First-principles data

Fe14AlSi [P4/mmm] by r2SCAN => nearest-neighbour Fe–Fe distance 2.45 Å, nearest-neighbour Fe–Si distance 2.48 Å, nearest-neighbour Fe–Al distance 2.51 Å
V2Co9Ni [P4/mmm] by r2SCAN => nearest-neighbour Co–Co distance 2.45 Å, nearest-neighbour Co–Ni distance 2.45 Å, nearest-neighbour V–Co distance 2.47 Å
Rb4Mg3Cl10 [I4/mmm] by r²SCAN+rVV10 => nearest-neighbour Mg–Cl distance 2.47 Å, nearest-neighbour Rb–Cl distance 3.24 Å
Y6Ag2Al [Immm] by r2SCAN => nearest-neighbour Ag–Ag distance 2.70 Å, nearest-neighbour Y–Ag distance 2.91 Å, nearest-neighbour Y–Al distance 3.13 Å
La2Ru [C2/m] by r²SCAN+rVV10 => nearest-neighbour La–Ru distance 2.73 Å
Cs2CdZnF6 [Fm-3m] by r2SCAN => nearest-neighbour Zn–F distance 2.07 Å, nearest-neighbour Cd–F distance 2.27 Å, nearest-neighbour Cs–F distance 3.07 Å
Y3Mg3Pt2Cu [P-62m] by r2SCAN => nearest-neighbour Mg–Cu distance 2.68 Å, nearest-neighbour Mg–Pt distance 2.88 Å, nearest-neighbour Y–Pt distance 2.99 Å
Pd5Ga2Ge [Pbam] by r2SCAN => nearest-neighbour Pd–Ge distance 2.45 Å, nearest-neighbour Pd–Ga distance 2.52 Å
NaTeO2Cl [P2_1/m] by r2SCAN => nearest-neighbour Te–O distance 1.82 Å, nearest-neighbour Na–O distance 2.39 Å, nearest-neighbour Na–Cl distance 2.75 Å
ordered Rb0.125Li0.875Ge [P6_3mc] by r2SCAN => nearest-neighbour Ge–Ge distance 2.49 Å, nearest-neighbour Li–Ge distance 2.56 Å, nearest-neighbour Rb–Li distance 3.53 Å
Ti2VAl2 [Amm2] by r2SCAN => nearest-neighbour Ti–V distance 2.59 Å, nearest-neighbour Al–Al distance 2.68 Å
BaZnSb2 [P4/nmm] by r²SCAN+rVV10 => nearest-neighbour Zn–Sb distance 2.74 Å, nearest-neighbour Sb–Sb distance 3.14 Å, nearest-neighbour Ba–Sb distance 3.53 Å
Mg2Pd2Al3 [C2/m] by r2SCAN => nearest-neighbour Pd–Al distance 2.52 Å, nearest-neighbour Mg–Pd distance 2.67 Å
Re3Se4Br [P2_1/c] by r2SCAN => nearest-neighbour Re–Se distance 2.50 Å, nearest-neighbour Re–Br distance 2.64 Å
CaMg14Ga [Amm2] by r2SCAN => nearest-neighbour Mg–Ga distance 3.01 Å, nearest-neighbour Mg–Mg distance 3.07 Å, nearest-neighbour Ca–Ga distance 3.16 Å
Fe2NbS3 [P2_1/m] by r²SCAN+rVV10 => nearest-neighbour Fe–S distance 2.31 Å, nearest-neighbour Nb–S distance 2.41 Å
Ba2MgCu3Sb4 [P-4m2] by r²SCAN+rVV10 => nearest-neighbour Cu–Sb distance 2.65 Å, nearest-neighbour Mg–Sb distance 2.82 Å, nearest-neighbour Ba–Sb distance 3.57 Å
KCu4F8 [C2/m] by r²SCAN+U => nearest-neighbour Cu–F distance 1.96 Å, nearest-neighbour K–F distance 2.72 Å
Sc2Sn5 [Pmmn] by r2SCAN => nearest-neighbour Sn–Sn distance 2.93 Å, nearest-neighbour Sc–Sn distance 3.06 Å
Gd2MoO6 [I4_1/acd] by r2SCAN => nearest-neighbour Mo–O distance 1.78 Å, nearest-neighbour Gd–O distance 2.26 Å
Na2ScInI6 [R3] by r²SCAN+rVV10 => nearest-neighbour Sc–I distance 2.89 Å, nearest-neighbour Na–I distance 3.13 Å, nearest-neighbour In–I distance 3.30 Å
C18H14Cl2N2O2 [P-1] by r²SCAN+rVV10 => nearest-neighbour H–O distance 0.98 Å, nearest-neighbour H–N distance 1.04 Å, nearest-neighbour C–H distance 1.08 Å, nearest-neighbour C–O distance 1.23 Å, nearest-neighbour C–N distance 1.32 Å, nearest-neighbour C–C distance 1.38 Å
La3Pt [Pnma] by r2SCAN => nearest-neighbour La–Pt distance 2.94 Å
TlCd(NO2)3 [R3] by r2SCAN => nearest-neighbour N–O distance 1.24 Å, nearest-neighbour Cd–O distance 2.43 Å, nearest-neighbour Tl–O distance 2.97 Å
Sr3Ir2O7 [P2/c] by r2SCAN => nearest-neighbour Ir–O distance 1.99 Å, nearest-neighbour Sr–O distance 2.40 Å
Li4Br3F [Pmn2_1] by r2SCAN => nearest-neighbour Li–F distance 1.89 Å, nearest-neighbour Li–Br distance 2.49 Å
Rb6AgI5 [C2/m] by r²SCAN+rVV10 => nearest-neighbour Rb–Ag distance 3.61 Å, nearest-neighbour Rb–I distance 3.64 Å
YSbO3 [R3m] by r2SCAN => nearest-neighbour Sb–O distance 1.98 Å, nearest-neighbour Y–O distance 2.19 Å
MgIrPtZn [F-43m] by r2SCAN => nearest-neighbour Ir–Zn distance 2.65 Å, nearest-neighbour Mg–Ir distance 2.65 Å, nearest-neighbour Mg–Pt distance 2.65 Å
La4Ni [I4/m] by r2SCAN => nearest-neighbour La–Ni distance 3.04 Å
Cs2Li2SnI6 [C2/m] by r²SCAN+rVV10 => nearest-neighbour Li–I distance 2.61 Å, nearest-neighbour Sn–I distance 3.16 Å, nearest-neighbour Cs–I distance 3.84 Å
Y5PtIn4 [P4/mmm] by r2SCAN => nearest-neighbour Y–Pt distance 3.00 Å, nearest-neighbour Y–In distance 3.27 Å